Calculated properties

PtMg3 in P63cm, No. 185, r²SCAN geometry by r2SCAN with spin–orbit coupling -> a-axis ρ₀λ figure of merit in the constant-mean-free-path approximation 15.2 ×10⁻¹⁶ Ω m², ρλ along the c axis at constant λ 17.8 ×10⁻¹⁶ Ω m², ρ0λ from the directionally averaged conductivity in the constant-mean-free-path approximation 16.0 ×10⁻¹⁶ Ω m²
tantalum trisulfide in C2/m, No. 12, r²SCAN geometry, b < c < a setting by DFT (PBEsol) (remark: without dispersion, so weakly bound layers or chains may lie too far apart) -> ρ0λ from the directionally averaged conductivity in the constant-mean-free-path approximation 68.9 ×10⁻¹⁶ Ω m²
Pt3Ge2 in Cmcm by TASK (remark: not checked against measurements; the lattice has imaginary phonons at 295 K in one or more functionals) -> a-axis ρ₀λ figure of merit in the constant-mean-free-path approximation 9.28 ×10⁻¹⁶ Ω m², ρλ along the b axis at constant λ 16.2 ×10⁻¹⁶ Ω m², ρλ along the c axis at constant λ 16.4 ×10⁻¹⁶ Ω m², ρλ averaged over directions at constant λ 13.0 ×10⁻¹⁶ Ω m²